DFT results

## Ti4BiN2S (space group No. 187)
WC results
density of states N(E) averaged over approximately EF ± 0.2 eV: 0.518 states/eV per atom